Computed values

optB88-vdW run on trigonal CrTiSi₃C₅ in P3m1 finished: net moment = 0.20 μB per atom